Computed values

H3PO4-assisted hydrolysis of the Si–O bond in the silicon oxynitride cluster model Si(NH2)3-OSiH3 in aqueous solution, 3 additional explicit water molecules, 1 M etchant, associative mechanism by LC-ωPBE-D3(BJ)/SMD//B3LYP-D4 (remark: this method missed its lab check) -> Gibbs free energy of the reactant complex relative to the separated reactants at 25 °C -15.7 kJ mol⁻¹, Gibbs free energy change at 25 °C from the separated reactants to transition state 1 (Si-O bond-forming step) 10.4 kJ mol⁻¹, free energy of intermediate 1 (adduct) at 25 °C with respect to the separated reactants -14.7 kJ mol⁻¹, Gibbs free energy change from the isolated reactants to the second transition state (hydrogen transfer) at 25 °C -5.4 kJ mol⁻¹, G_rel of intermediate 2 (adduct, 25 °C, reference: reactants at infinite separation) -7.2 kJ mol⁻¹, free energy of adduct intermediate IM3 with respect to the isolated reactants at 25 °C -71.0 kJ mol⁻¹
Si-O bond breaking by H2SO4(aq) in SiO2 modeled as a Si(OSiH3)F2-OSiH3 cluster, with 3 extra water molecules treated explicitly, 1 mol L⁻¹ preassembled etchant, via an associative pathway by PBE0-D3(BJ)/SMD//B3LYP-D4 (remark: this method missed its lab check) -> Gibbs free energy of the reactant complex relative to the separated reactants at 25 °C 37.0 kJ mol⁻¹, Gibbs free energy change at 25 °C from the separated reactants to transition state 1 (Si-O bond-forming step) 64.4 kJ mol⁻¹, free energy of intermediate 1 (adduct) at 25 °C with respect to the separated reactants 58.1 kJ mol⁻¹, G_rel of intermediate 2 (adduct, 25 °C, reference: reactants at infinite separation) 73.5 kJ mol⁻¹, ΔG of the product complex vs. separated reactants (25 °C) 53.4 kJ mol⁻¹
the aqueous cleavage of the Sn-O bond of Sn(OH)3-OSn(OH)2CH3 (a cluster model of a tin-oxo resist) by H3PO4, 3 further explicit waters, etchant at 1 mol/L, a path on which the metal first binds the new group by r2SCAN-D4/SMD//B3LYP-D4 (remark: this method missed its lab check; includes the metal's uptake of water; the metal may hold too few waters; forms with a further bridge, which can be much lower, were left out) -> Gibbs free energy of the reactant complex relative to the separated reactants at 25 °C -46.7 kJ mol⁻¹, Gibbs free energy change at 25 °C from the separated reactants to transition state 1 (Sn-O bond-forming step) -42.7 kJ mol⁻¹, Gibbs free energy of the intermediate (bond intact, new non-water ligand on the metal) relative to the separated reactants at 25 °C -98.7 kJ mol⁻¹, ΔG of the product complex vs. separated reactants (25 °C) -47.7 kJ mol⁻¹
NH4⁺-assisted cleavage by F⁻ of the Si–Ge bond in a SiH2(GeH3)-GeH3 cluster representing SiGe in water, direct reaction with 1 M pre-associated etchant without forming an adduct, 3 extra explicit solvent waters by PBE0-D3(BJ)/SMD//B3LYP-D4 (remark: this method missed its lab check) -> Gibbs free energy of the reactant complex relative to the separated reactants at 25 °C 26.7 kJ mol⁻¹, Gibbs energy of the first intermediate relative to the separated reactants (with the bond broken and a new group on the center, 25 °C) 78.0 kJ/mol, ΔG(separated reactants → Int2) at 25 °C, with the bond cleaved and a new substituent on the central atom 84.8 kJ mol⁻¹, free energy of the third activated complex (H transfer) relative to the sum of the individual reactant free energies at 25 °C 92.6 kJ mol⁻¹, ΔG of the product complex vs. separated reactants (25 °C) 5.2 kJ mol⁻¹
Si(OH)3-SiH3 + 2 HF (aqueous Si–Si cleavage, Si cluster model), with 3 extra water molecules treated explicitly, 1 mol L⁻¹ preassembled etchant, via an associative pathway by ωB97M-V/SMD//B3LYP-D4 (remark: this method missed its lab check) -> Gibbs free energy of the reactant complex relative to the separated reactants at 25 °C 24.3 kJ mol⁻¹, Gibbs free energy change at 25 °C from the separated reactants to transition state 1 (Si-F bond-forming step) 58.6 kJ mol⁻¹, free energy of the adduct intermediate relative to the isolated reactants at 25 °C 33.8 kJ mol⁻¹, free-energy change at 25 °C on going from the separated reactants to the second transition state (in which Si–Si breaks and H is transferred) 78.6 kJ mol⁻¹, ΔG of the product complex vs. separated reactants (25 °C) -112.1 kJ mol⁻¹
the aqueous cleavage of the Si-O bond of Si(OH)F2-OSi(OH)3 (a cluster model of SiO2) by water (helped by H3PO4), 3 further explicit waters, etchant at 1 mol/L, associative path by LC-ωPBE-D3(BJ)/SMD//B3LYP-D4 (remark: this method missed its lab check) -> Gibbs free energy of the reactant complex relative to the separated reactants at 25 °C 4.5 kJ mol⁻¹, Gibbs free energy change at 25 °C from the separated reactants to transition state 1 (Si-O bond-forming step) 34.2 kJ mol⁻¹, free energy of intermediate 1 (adduct) at 25 °C with respect to the separated reactants 13.8 kJ mol⁻¹, Gibbs free energy change from the isolated reactants to the second transition state (hydrogen transfer) at 25 °C 25.2 kJ mol⁻¹, G_rel of intermediate 2 (adduct, 25 °C, reference: reactants at infinite separation) 24.8 kJ mol⁻¹, free energy of adduct intermediate IM3 with respect to the isolated reactants at 25 °C 46.5 kJ mol⁻¹
splitting of the Si–Si bond of the SiGe model cluster SiH2(OH)-Si(SiH3)2GeH3 in water with OH⁻ as the etching species, 3 additional explicit water molecules, 1 M etchant, associative mechanism by PBE0-D3(BJ)/SMD//B3LYP-D4 (remark: this method missed its lab check) -> Gibbs free energy of the reactant complex relative to the separated reactants at 25 °C -15.1 kJ mol⁻¹, Gibbs free energy change at 25 °C from the separated reactants to transition state 1 (Si-O bond-forming step) 46.2 kJ mol⁻¹, free energy of intermediate 1 (adduct) at 25 °C with respect to the separated reactants 6.8 kJ mol⁻¹, Gibbs free energy ΔG at 25 °C of the second transition state, in which the Si–Si bond breaks, referenced to infinitely separated reactants 8.6 kJ mol⁻¹, ΔG(separated reactants → Int2) at 25 °C, with the bond cleaved and a new substituent on the central atom -36.9 kJ mol⁻¹, free energy of the third activated complex (H transfer) relative to the sum of the individual reactant free energies at 25 °C -17.1 kJ mol⁻¹
the aqueous cleavage of the Ge-O bond of Ge(OH)3-OSiH3 (a cluster model of SiGe's oxide) by NH2OH (by its O), 3 further explicit waters, etchant at 1 mol/L, associative path by PBE0-D3(BJ)/SMD//B3LYP-D4 (remark: this method missed its lab check) -> Gibbs free energy of the reactant complex relative to the separated reactants at 25 °C 14.8 kJ mol⁻¹, Gibbs free energy change at 25 °C from the separated reactants to transition state 1 (Ge-O bond-forming step) 37.8 kJ mol⁻¹, free energy of the adduct intermediate relative to the isolated reactants at 25 °C 14.5 kJ mol⁻¹, G(TS2) − G(separated reactants) for Ge–O bond breaking with H transfer at 25 °C 58.5 kJ mol⁻¹, ΔG of the product complex vs. separated reactants (25 °C) 27.2 kJ mol⁻¹
aqueous cleavage of the Si-O bond of Si(OH)3-OCH3 (a cluster model of deposited SiO2) by acid hydrolysis with H3O⁺, 3 additional explicit water molecules, 1 M etchant, associative mechanism by ωB97M-V/SMD//B3LYP-D4 (remark: this method missed its lab check; probably too high, as the hydronium must stay beside the bond) -> Gibbs free energy of the reactant complex relative to the separated reactants at 25 °C 26.1 kJ mol⁻¹, ΔG at 25 °C from the separated reactants to the first transition state (Si–O bond formation with hydrogen transfer) 67.1 kJ mol⁻¹, free energy of the adduct intermediate relative to the isolated reactants at 25 °C 55.6 kJ mol⁻¹, G(TS2) − G(separated reactants) for Si–O bond breaking with H transfer at 25 °C 64.6 kJ mol⁻¹, ΔG of the product complex vs. separated reactants (25 °C) 27.8 kJ mol⁻¹
the aqueous cleavage of the In-P bond of In(OH)2(H2O)-PH2 (a cluster model of InP) by water, 2 further explicit waters, in pure water, hydrolysis by r2SCAN-D4/SMD//B3LYP-D4 (remark: this method missed its lab check; includes the metal's uptake of water; the metal may hold too few waters) -> Gibbs free energy of the reactant complex relative to the separated reactants at 25 °C -12.7 kJ mol⁻¹, free energy ΔG at 25 °C of the first activated complex, for transfer of H, taking the separated reactants as zero 66.6 kJ mol⁻¹, Gibbs free energy of the intermediate (bond intact, no new ligand other than water on the metal) relative to the separated reactants at 25 °C 22.7 kJ mol⁻¹, G_rel(TS2) at 25 °C (In–P bond rupture, isolated reactants = 0) 37.6 kJ mol⁻¹, ΔG of the product complex vs. separated reactants (25 °C) 36.2 kJ mol⁻¹
aqueous cleavage of the B-N bond of B(NH2)(OH)-NHB(NH2)2 (a cluster model of boron nitride) by HF2⁻, 3 additional explicit water molecules, 1 M etchant, associative mechanism by PBE0-D3(BJ)/SMD//B3LYP-D4 (remark: this method missed its lab check) -> Gibbs free energy of the reactant complex relative to the separated reactants at 25 °C 20.4 kJ mol⁻¹, Gibbs free energy change at 25 °C from the separated reactants to transition state 1 (B-F bond-forming step) 56.3 kJ mol⁻¹, free energy of intermediate 1 (adduct) at 25 °C with respect to the separated reactants 2.5 kJ mol⁻¹, Gibbs free energy change from the isolated reactants to the second transition state (hydrogen transfer) at 25 °C 44.2 kJ mol⁻¹, G_rel of intermediate 2 (adduct, 25 °C, reference: reactants at infinite separation) 44.2 kJ mol⁻¹, free energy of adduct intermediate IM3 with respect to the isolated reactants at 25 °C 28.0 kJ mol⁻¹
oxidation of Si(GeH3)(SiH3)2-H (a cluster analogue of SiGe) at its Si-H bond by ethaneperoxoic acid in aqueous media, microsolvated by 3 additional waters, 1 mol/L etchant, concerted oxidation by PBE0-D3(BJ)/SMD//B3LYP-D4 (remark: this method missed its lab check) -> Gibbs free energy of the reactant complex relative to the separated reactants at 25 °C 23.0 kJ mol⁻¹, Gibbs energy of activation Δ‡G from separate reactants (T = 25 °C, making Si–O and H–O, breaking Si–H and O–O, transferring 2 H) 110.9 kJ mol⁻¹, ΔG of the product complex vs. separated reactants (25 °C) -382.3 kJ mol⁻¹
aqueous cleavage of the Si-O bond of Si(OH)3-OPO(OH)2 (a cluster model of phosphosilicate glass) by HF with H3O⁺, with 3 extra water molecules treated explicitly, 1 mol L⁻¹ preassembled etchant, via an associative pathway by r2SCAN-D4/SMD//B3LYP-D4 (remark: this method missed its lab check) -> Gibbs free energy of the reactant complex relative to the separated reactants at 25 °C -4.6 kJ mol⁻¹, free energy of activation from the separated reactants to the first transition state at 25 °C (Si–F bond formation with 2 hydrogen transfers) 25.2 kJ mol⁻¹, free energy of intermediate 1 (adduct) at 25 °C with respect to the separated reactants -21.1 kJ mol⁻¹, Gibbs free energy change from the isolated reactants to the second transition state (hydrogen transfer) at 25 °C -12.1 kJ mol⁻¹, G_rel of intermediate 2 (adduct, 25 °C, reference: reactants at infinite separation) -16.2 kJ mol⁻¹, G_rel of the 3rd TS (Si-O bond-breaking step, T = 25 °C, zero at isolated reactants) -4.8 kJ mol⁻¹
reaction of the OH⁻ anion with Si(OH)2F–OSiH3 (model compound for SiO2) that cleaves the Si–O linkage in water, 3 additional explicit water molecules, 1 M etchant, associative mechanism by r2SCAN-D4/SMD//B3LYP-D4 (remark: this method missed its lab check) -> Gibbs free energy of the reactant complex relative to the separated reactants at 25 °C -32.5 kJ mol⁻¹, free energy of activation from the separated reactants to the first transition state at 25 °C (Si–O bond formation with 2 hydrogen transfers) 19.8 kJ mol⁻¹, free energy of the adduct intermediate relative to the isolated reactants at 25 °C -25.4 kJ mol⁻¹, G_rel(TS2) at 25 °C (Si–O bond rupture, isolated reactants = 0) 0.2 kJ mol⁻¹, ΔG of the product complex vs. separated reactants (25 °C) -35.0 kJ mol⁻¹
the aqueous cleavage of the Si-O bond of Si(OSiH3)2(CH3)-OSiH3 (a cluster model of a low-k organosilicate) by water (helped by ethylenediamine), 3 further explicit waters, etchant at 1 mol/L, associative path by r2SCAN-D4/SMD//B3LYP-D4 (remark: this method missed its lab check) -> Gibbs free energy of the reactant complex relative to the separated reactants at 25 °C 28.9 kJ mol⁻¹, ΔG at 25 °C from the separated reactants to the first transition state (Si–O bond formation with hydrogen transfer) 55.1 kJ mol⁻¹, free energy of the adduct intermediate relative to the isolated reactants at 25 °C 38.5 kJ mol⁻¹, G_rel(TS2) at 25 °C (Si–O bond rupture, isolated reactants = 0) 49.6 kJ mol⁻¹, ΔG of the product complex vs. separated reactants (25 °C) 8.1 kJ mol⁻¹
HF-induced Si–C bond scission in Si(OH)3–CH3 (low-k OSG cluster model) in water, 3 additional explicit water molecules, 1 M etchant, associative mechanism by PBE0-D3(BJ)/SMD//B3LYP-D4 (remark: this method missed its lab check) -> Gibbs free energy of the reactant complex relative to the separated reactants at 25 °C 13.3 kJ mol⁻¹, ΔG at 25 °C from the separated reactants to the first transition state (Si–F bond formation with hydrogen transfer) 76.1 kJ mol⁻¹, free energy of the adduct intermediate relative to the isolated reactants at 25 °C 67.3 kJ mol⁻¹, ΔG(TS2) vs. separated reactants (Si–C scission, 2 H transfers, 25 °C) 159.4 kJ mol⁻¹, ΔG of the product complex vs. separated reactants (25 °C) -80.6 kJ mol⁻¹
NH2O⁻ attack on Si(OH)3-OH in aqueous solution with Si–O bond cleavage, 3 additional explicit water molecules, 1 M etchant, associative mechanism by DLPNO-CCSD(T)/CBS//B3LYP-D4 plus ωB97M-V/SMD solvation (remark: this method missed its lab check) -> Gibbs free energy of the reactant complex relative to the separated reactants at 25 °C -30.3 kJ mol⁻¹, Gibbs free energy change at 25 °C from the separated reactants to transition state 1 (Si-O bond-forming step) 16.1 kJ mol⁻¹, free energy of the adduct intermediate relative to the isolated reactants at 25 °C 3.3 kJ mol⁻¹, G_rel(TS2) at 25 °C (Si–O bond rupture, isolated reactants = 0) 44.6 kJ mol⁻¹, ΔG of the product complex vs. separated reactants (25 °C) -8.6 kJ mol⁻¹
ethylenediamine-promoted hydrolytic cleavage of the Si–N bond of Si(OH)3-NH2 (a cluster representing silicon nitride) in water, 3 additional explicit water molecules, 1 M etchant, associative mechanism by LC-ωPBE-D3(BJ)/SMD//B3LYP-D4 (remark: this method missed its lab check) -> Gibbs free energy of the reactant complex relative to the separated reactants at 25 °C 3.6 kJ mol⁻¹, ΔG at 25 °C from the separated reactants to the first transition state (Si–O bond formation with hydrogen transfer) 41.5 kJ mol⁻¹, free energy of intermediate 1 (adduct) at 25 °C with respect to the separated reactants 3.7 kJ mol⁻¹, G_rel of intermediate 2 (adduct, 25 °C, reference: reactants at infinite separation) -13.6 kJ mol⁻¹, G_rel of the 3rd TS (Si-N bond-breaking step, T = 25 °C, zero at isolated reactants) 6.0 kJ mol⁻¹, ΔG of the product complex vs. separated reactants (25 °C) -39.2 kJ mol⁻¹
aqueous cleavage of the Al-O bond of Al(OH)2(H2O)-OSi(OH)3 (a cluster model of a silicate of Al) by two HF, 1 M pre-complexed etchant, +3 explicit H2O, new metal-ligand bond forms first by ωB97M-V/SMD//B3LYP-D4 (remark: this method missed its lab check; includes the metal's uptake of water; the metal may hold too few waters; forms with a further bridge, which can be much lower, were left out) -> Gibbs free energy of the reactant complex relative to the separated reactants at 25 °C -23.6 kJ mol⁻¹, ΔG at 25 °C from the separated reactants to the first transition state (Al–F bond formation with hydrogen transfer) 0.7 kJ mol⁻¹, Gibbs energy change at 25 °C from the separated reactants to the first intermediate (bond uncleaved, metal bearing a new group other than water) -63.8 kJ mol⁻¹, ΔG_TS2 relative to the free reactants (Al-F bond forming, T = 25 °C) -34.7 kJ mol⁻¹, ΔG(separated reactants → Int2) at 25 °C, with the bond still intact and a new ligand other than water on the metal -98.2 kJ mol⁻¹, Gibbs free energy change at 25 °C from the separated reactants to the third transition state (2 H transfers) -54.0 kJ mol⁻¹
the aqueous cleavage of the Si-O bond of Si(CH3)(OH)2-OSiH3 (a cluster model of a low-k organosilicate) by H2PO4⁻, 3 further explicit waters, etchant at 1 mol/L, associative path by ωB97M-V/SMD//B3LYP-D4 (remark: this method missed its lab check) -> Gibbs free energy of the reactant complex relative to the separated reactants at 25 °C 5.2 kJ mol⁻¹, Gibbs free energy change at 25 °C from the separated reactants to transition state 1 (Si-O bond-forming step) 55.5 kJ mol⁻¹, free energy of the adduct intermediate relative to the isolated reactants at 25 °C 52.6 kJ mol⁻¹, G(TS2) − G(separated reactants) for Si–O bond breaking with H transfer at 25 °C 72.9 kJ mol⁻¹, ΔG of the product complex vs. separated reactants (25 °C) 10.2 kJ mol⁻¹
reaction of the HF2⁻ anion with Si(OH)3–OSiH3 (model compound for SiO2) that cleaves the Si–O linkage in water, 4 additional explicit water molecules, 1 M etchant, associative mechanism by ωB97M-V/C-PCM//B3LYP-D4 (remark: this method missed its lab check) -> Gibbs free energy of the reactant complex relative to the separated reactants at 25 °C 15.3 kJ mol⁻¹, ΔG at 25 °C from the separated reactants to the first transition state (Si–F bond formation with hydrogen transfer) 55.6 kJ mol⁻¹, free energy of the adduct intermediate relative to the isolated reactants at 25 °C 35.4 kJ mol⁻¹, G(TS2) − G(separated reactants) for Si–O bond breaking with H transfer at 25 °C 45.9 kJ mol⁻¹, ΔG of the product complex vs. separated reactants (25 °C) 7.0 kJ mol⁻¹
aqueous cleavage of the Si-O bond of Si(OSi(OH)3)2F-OSi(OH)3 (a cluster model of SiO2) by acid hydrolysis with H3O⁺, 3 additional explicit water molecules, 1 M etchant, associative mechanism by PBE0-D3(BJ)/SMD//B3LYP-D4 (remark: this method missed its lab check; probably too high, as the hydronium must stay beside the bond) -> Gibbs free energy of the reactant complex relative to the separated reactants at 25 °C 17.5 kJ mol⁻¹, Gibbs free energy change at 25 °C from the separated reactants to transition state 1 (Si-O bond-forming step) 79.6 kJ mol⁻¹, free energy of intermediate 1 (adduct) at 25 °C with respect to the separated reactants 76.6 kJ mol⁻¹, G_rel of intermediate 2 (adduct, 25 °C, reference: reactants at infinite separation) 91.6 kJ mol⁻¹, ΔG of the product complex vs. separated reactants (25 °C) 44.7 kJ mol⁻¹
Si–Si bond cleavage in SiH2(OH)-Si(GeH3)3 (SiGe cluster model) by H2O in aqueous solution, neat H₂O, direct path not via an adduct, 3 added explicit H₂O by ωB97M-V/SMD//B3LYP-D4 (remark: this method missed its lab check) -> Gibbs free energy of the reactant complex relative to the separated reactants at 25 °C 17.4 kJ mol⁻¹, Gibbs energy of the first transition state relative to the separated reactants (Si-O forms, Si-Si breaks and 2 H transfers, 25 °C) 89.2 kJ/mol, ΔG(INT) relative to isolated reactants (bond cleaved, new group on central atom, T = 25 °C) 60.9 kJ mol⁻¹, ΔG of the product complex vs. separated reactants (25 °C) -73.6 kJ mol⁻¹
the aqueous cleavage of the Si-Ge bond of SiHF2-GeH3 (a cluster model of SiGe) by HF2⁻, 3 further explicit waters, etchant at 1 mol/L, associative path by r2SCAN-D4/SMD//B3LYP-D4 (remark: this method missed its lab check) -> Gibbs free energy of the reactant complex relative to the separated reactants at 25 °C 27.4 kJ mol⁻¹, free energy of intermediate 1 (adduct) at 25 °C with respect to the separated reactants -8.2 kJ mol⁻¹, ΔG_TS2 (Si-F bond forming + H transfer, T = 25 °C, relative to the free reactants) 18.2 kJ mol⁻¹, G_rel of intermediate 2 (adduct, 25 °C, reference: reactants at infinite separation) 11.1 kJ mol⁻¹, G_rel of the 3rd TS (Si-Ge bond-breaking step, T = 25 °C, zero at isolated reactants) 23.8 kJ mol⁻¹, ΔG(isolated reactants → IM3) at 25 °C (bond broken and new group on the center in IM3) -18.7 kJ mol⁻¹